Si(111), with one H on each top Si atom, C atom (in C2H2F3O2; bonded to 3 F and C) of reacted CF3COOH (turned into C2H2F3O2 (with H from the slab, on Si)), coverage 0.87 per nm² by r²SCAN ΔSCF on r²SCAN+rVV10 geometries (remark: other products may be lower) → core-level C 1s binding energy (from the vacuum level of the adsorbate-free surface, calibrated to one measured line) 297.03 eV
Ru(0001), with a full layer of H in fcc hollows, C atom (bonded to 2 H and 2 C) of intact adsorbed (3-aminopropyl)triethoxysilane, coverage 0.63 per nm² by PBEsol ΔSCF on r²SCAN+rVV10 geometries (remark: its lab check passed, but had no case like this; at best metastable, as a reacted form is lower; the hole is probably overscreened in this small cell) → core-level C 1s binding energy (from the Fermi level, calibrated to one measured line) 285.29 eV
α-cristobalite-type SiO<sub>2</sub>(101) with 4.9 CH<sub>3</sub>/nm² attached to surface silicon atoms, surface C atom (bonded to 2 H and Si, and to C of the adsorbate; 0.5 Å below the adsorbate-free surface's top heavy atom) beside reacted CF2 (turned into CHF2 (with H from the slab, on C)), θ = 0.61 nm⁻² by PBEsol ΔSCF on r²SCAN+rVV10 geometries (remark: its lab check passed, but had no case like this; other products may be lower) → core-level C 1s binding energy (from the vacuum level of the adsorbate-free surface, calibrated to one measured line) 289.57 eV
clean p(2×2)-reconstructed Si<sub>0.5</sub>Ge<sub>0.5</sub>(100) surface with asymmetric dimers, C atom (bonded to H and 2 C, and to Si of the surface) of intact adsorbed Ru(EtCp)2, θ = 0.82 nm⁻² by r²SCAN ΔSCF on r²SCAN+rVV10 geometries (remark: its lab check passed, but had no case like this; one random arrangement of the alloy; partly dissociated, with a bond stretched by over 18%) → core-level C 1s binding energy (from the vacuum level of the adsorbate-free surface, calibrated to one measured line) 289.34 eV
amorphous Ta<sub>2</sub>O<sub>5</sub> surface with OH at an areal density of 4.7 nm⁻², C atom (in C4H12HfN2; bonded to 3 H and N; one of 4 alike) of the adsorbed product of the step O-H* + O-Hf(NMe2)3* → (O)2Hf(NMe2)2* + HNMe2 (earlier: Hf(NMe2)4 binds at O-H and loses NMe2 as HNMe2), θ = 0.79 nm⁻² by r²SCAN ΔSCF on r²SCAN+rVV10 geometries (remark: its lab check passed, but had no case like this; one small patch, and a learned potential made the glass; the surface is metastable, as it has a lower form; the product may have lower forms) → core-level C 1s binding energy (from the vacuum level of the adsorbate-free surface, calibrated to one measured line) 290.53 eV
bare, unpassivated NiSi(010) (space group No. 62, Pnma setting, b shortest), C atom (bonded to 2 H, C and Zn) of intact adsorbed ZnEt2, θ = 0.44 nm⁻² by PBEsol ΔSCF on r²SCAN+rVV10 geometries (remark: its lab check passed, but had no case like this; the thin slab distorts; the surface is metastable, as it has a lower form; at best metastable, as a reacted form is lower) → core-level C 1s binding energy (from the Fermi level, calibrated to one measured line) 283.33 eV
bare (010)-oriented β-Ga<sub>2</sub>O<sub>3</sub> surface, C atom (in C4H10Ga; bonded to 2 H, C and Ga; C-C 1.53 Å, C-Ga 1.96 Å) of reacted GaEt3 (split into C4H10Ga (on O) and C2H5 (on Ga)), θ = 0.73 nm⁻² by HSE06 ΔSCF on r²SCAN+rVV10 geometries (remark: its lab check passed, but had no case like this; the surface is metastable, as it has a lower form; other products may be lower) → core-level C 1s binding energy (from the vacuum level of the adsorbate-free surface, calibrated to one measured line) 289.62 eV
TiO<sub>2</sub>(001) (anatase, hydroxylated, terminal OH at 4.7 nm⁻²), C atom (bonded to 2 H, O and C) of intact adsorbed EtOH, θ = 0.78 nm⁻² by r²SCAN ΔSCF on r²SCAN+rVV10 geometries (remark: the real surface's full reconstruction is left out) → core-level C 1s binding energy (from the vacuum level of the adsorbate-free surface, calibrated to one measured line) 292.30 eV
Ir(111) slab with a p(2×2) array of O adatoms in threefold fcc positions (¼ monolayer), C atom (bonded to H and 2 C, and to Ir of the surface) of intact adsorbed (1,3-cyclohexadiene)(methylcyclopentadienyl)iridium, θ = 0.98 nm⁻² by RPBE ΔSCF on r²SCAN+rVV10 geometries (remark: its lab check passed, but had no case like this; partly dissociated, with a bond stretched by over 18%; a bond of the surface opens) → core-level C 1s binding energy (from the Fermi level, calibrated to one measured line) 283.35 eV
bare θ-TaN(0001), ending in Ta, C atom (in CH3O; bonded to 3 H and O) of reacted MeOH (split into CH3O (on Ta) and H (on Ta)), coverage 1.12 per nm² by r²SCAN ΔSCF on r²SCAN+rVV10 geometries (remark: its lab check passed, but had no case like this; the surface is metastable, as it has a lower form; other products may be lower) → core-level C 1s binding energy (from the Fermi level, calibrated to one measured line) 286.46 eV
hydroxylated α-Al2O3(0001), with 15.3 bridging OH per nm², C atom (in CH3Ga; bonded to 3 H and Ga) of the adsorbed product of the step O-H* + O-GaMe2* → (O)2GaMe* + CH4 (earlier: GaMe3 binds at O-H and loses Me as CH4), coverage 0.73 per nm² by r²SCAN ΔSCF on r²SCAN+rVV10 geometries (remark: its lab check passed, but had no case like this; the product may have lower forms) → core-level C 1s binding energy (from the vacuum level of the adsorbate-free surface, calibrated to one measured line) 288.49 eV
amorphous InGaZnO4 with 6.9 OH per nm², C atom (in C6H16N2Zr; bonded to 2 H, N and C; one of 2 alike) of the adsorbed product of the step O-H* + O-Zr(NEtMe)3* → (O)2Zr(NEtMe)2* + HNEtMe (earlier: Zr(NEtMe)4 binds at O-H and loses NEtMe as HNEtMe), coverage 0.86 per nm² by r²SCAN ΔSCF on r²SCAN+rVV10 geometries (remark: its lab check passed, but had no case like this; one small patch, and a learned potential made the glass; the surface is metastable, as it has a lower form; the product may have lower forms) → core-level C 1s binding energy (from the vacuum level of the adsorbate-free surface, calibrated to one measured line) 290.26 eV
bare Pt(111), C atom (in C2H5; bonded to 3 H and C) of the adsorbed product of the step ZnEt2 → ZnEt* + Et*, coverage 0.94 per nm² by r²SCAN ΔSCF on r²SCAN+rVV10 geometries (remark: its lab check passed, but had no case like this; the program warned about the relaxation's electronic state; the product may have lower forms) → core-level C 1s binding energy (from the Fermi level, calibrated to one measured line) 283.50 eV
bare GaN(10-10), C atom (bonded to H, O and 2 C) of intact adsorbed AlMe2(OiPr), coverage 1.01 per nm² by r²SCAN ΔSCF on r²SCAN+rVV10 geometries (remark: its lab check passed, but had no case like this; at best metastable, as a reacted form is lower) → core-level C 1s binding energy (from the vacuum level of the adsorbate-free surface, calibrated to one measured line) 291.36 eV
SiO2 on Si(001), added C atom (bonded to 3 H at 1.09 Å and 1 Si at 1.83 Å; 2.7 Å into the amorphous SiO2 from the interface) at a Si dangling bond (backed by three O) with added CH3 (charge 0; 2.8 Å into the amorphous SiO2 from the interface) in a stack by PBEsol ΔSCF on HSE06 geometries (remark: atoms' shifts narrowly missed their lab check; one small model of the interface) → core-level C 1s binding energy (from the valence band maximum of Si, calibrated to one measured line) 283.95 eV
β-Si3N4(0001) with 6.0 NH2 and 6.0 NH per nm², C atom (in C5H4F3O2, which has no bond to the surface; bonded to O and 2 C; one of 2 alike) of reacted trifluoroacetylacetone (enol) (split into C5H4F3O2 (with no bond to the surface) and H (on N)), coverage 0.67 per nm² by r²SCAN ΔSCF on r²SCAN+rVV10 geometries (remark: its lab check passed, but had no case like this; other products may be lower) → core-level C 1s binding energy (from the vacuum level of the adsorbate-free surface, calibrated to one measured line) 290.82 eV
symmetrically dimerized bare diamond(100)(2×1) surface, C atom (in C4H12NSi; bonded to 3 H and N; one of 2 alike) of reacted SiMe3(NMe2) (split into C4H12NSi (on C) and CH3 (on C)), θ = 0.99 nm⁻² by PBEsol ΔSCF on r²SCAN+rVV10 geometries (remark: its lab check passed, but had no case like this; other products may be lower) → core-level C 1s binding energy (from the vacuum level of the adsorbate-free surface, calibrated to one measured line) 290.97 eV, core-level C 1s binding-energy shift (relative to the substrate's own line) -0.09 eV
bare a-HfO<sub>2</sub>, C atom (in C2H3O2; bonded to 3 H and C) of reacted acetic acid (split into C2H3O2 (on Hf) and H (on O)), θ = 0.84 nm⁻² by PBEsol ΔSCF on r²SCAN+rVV10 geometries (remark: its lab check passed, but had no case like this; one small patch, and a learned potential made the glass; other products may be lower) → core-level C 1s binding energy (from the vacuum level of the adsorbate-free surface, calibrated to one measured line) 290.53 eV
clean Co(0001) surface, C atom (bonded to H, 2 C and Ru; C-C 1.50 to 1.54 Å, C-Ru 2.15 Å; one of 2 alike) of intact adsorbed (benzene)(1,3-cyclohexadiene)ruthenium, θ = 1.19 nm⁻² by PBEsol ΔSCF on r²SCAN+rVV10 geometries (remark: its lab check passed, but had no case like this; partly dissociated, with a bond stretched by over 18%) → core-level C 1s binding energy (from the Fermi level, calibrated to one measured line) 283.96 eV
clean Al(111) surface, C atom (bonded to H, 2 C and Hf; one of 5 alike) of intact adsorbed HfCp(NMe2)3, θ = 0.91 nm⁻² by RPBE ΔSCF on r²SCAN+rVV10 geometries (remark: its lab check passed, but had no case like this; the hole is probably overscreened in this small cell; a charge-transfer final state, so the main line may lie higher) → core-level C 1s binding energy (from the Fermi level, calibrated to one measured line) 285.65 eV
clean Mo(110) surface, C atom (bonded to O and 2 C, and to Mo of the surface; C-O 1.42 Å, C-C 1.47 to 1.51 Å, C-surface Mo 2.36 Å; one of 2 alike) of intact adsorbed Ru(acac)3, θ = 0.65 nm⁻² by r²SCAN ΔSCF on r²SCAN+rVV10 geometries (remark: its lab check passed, but had no case like this; partly dissociated, with a bond stretched by over 18%; at best metastable, as a reacted form is lower) → core-level C 1s binding energy (from the Fermi level, calibrated to one measured line) 285.43 eV
bare 4H-SiC(11-20), surface C atom (bonded to 3 Si, and to C of the adsorbate; level with the adsorbate-free surface's top heavy atom) beside intact adsorbed acetylacetone (enol), θ = 0.93 nm⁻² by r²SCAN ΔSCF on r²SCAN+rVV10 geometries (remark: at best metastable, as a reacted form is lower) → core-level C 1s binding energy (from the vacuum level of the adsorbate-free surface, calibrated to one measured line) 288.23 eV, core-level C 1s binding-energy shift (relative to the substrate's own line) 0.42 eV, initial-state part of the C 1s shift (relative to the substrate's own line) 0.31 eV, final-state (screening) part of the C 1s shift (relative to the substrate's own line) 0.11 eV
hydroxylated hexagonal La<sub>2</sub>O<sub>3</sub>(0001) with a surface OH concentration of 10.0 × 10¹⁴ cm⁻², C atom (in C8H20N2OTa; bonded to 2 H, N and C; one of 2 alike) of the adsorbed product of the step O-Ta(NtBu)(NEt2)2* + H2O → O-Ta(NtBu)(NEt2)(OH)* + HNEt2 (earlier: Ta(NtBu)(NEt2)3 binds at O-H and loses NEt2 as HNEt2), θ = 0.83 nm⁻² by r²SCAN ΔSCF on r²SCAN+rVV10 geometries (remark: its lab check passed, but had no case like this; one of several forms of this termination; the surface is metastable, as it has a lower form; the product may have lower forms; a little less sure, as it converged slowly) → core-level C 1s binding energy (from the vacuum level of the adsorbate-free surface, calibrated to one measured line) 289.40 eV
clean Rh(111) surface, C atom (bonded to 2 H, N and C; one of 2 alike) of intact adsorbed HNEt2, θ = 1.01 nm⁻² by r²SCAN ΔSCF on r²SCAN+rVV10 geometries (remark: its lab check passed, but had no case like this) → core-level C 1s binding energy (from the Fermi level, calibrated to one measured line) 285.57 eV